First-principles data

| compound | symmetry | system | method | remark | result |
|---|---|---|---|---|---|
| HfNi₄As₂ | P4₂/mnm | - | r2SCAN+rVV10 | doubtful: it includes the strain energy of another functional's geometry | formation energy from the elements -0.51 eV atom⁻¹ |
| Mg₂PBr(11-20) slab | R3m | 8.5 Å thick | PBE0@PBE | - | valence band maximum below the vacuum level 6.11 eV |